Computed values

Crystal & Theory & Remark & Base-10 logarithm of the desorption rate constant in s⁻¹ at 200 °C & Base-10 logarithm of the desorption rate constant in s⁻¹ at 300 °C & Base-10 logarithm of the desorption rate constant in s⁻¹ at 400 °C \\
\hline
Si$_{2}$H$_{6}$_ads on molybdenum (111) & detailed balance with unit sticking on rev-vdW-DF2 & this method missed its lab check on binding energies; some starts fell apart, so it may be short-lived & -4.8 & -1.0 & 1.7 \\